Calculated properties

HSE06 on r2SCAN geometries predicts that an O atom (bonded to 2 Ga and 1 Zn at 1.83 to 1.99 Å) (the higher in coupling of 2 such) in amorphous indium gallium zinc oxide with an atomic ratio of In:Ga:Zn = 1:3:2 (defect-free, quenched sample 4) (remark: such values missed their lab check; a learned potential made the glass) has a C_Q(¹⁷O) of 5.49 MHz.
HISS predicts that a C vacancy near the interface of SiO2 on 4H-SiC(11-20) (2.2 Å into the 4H-SiC from interface 2, at a site bonded to 4 Si) (remark: one site in one model; one charge is only metastable; the defect moves or rebonds away from this site; a charge may be bound only by the small cell; the same calculation in HSE06 missed its lab check) has a position of the 0/-1 charge transition level relative to the valence-band maximum of 4H-SiC of 4.03 eV.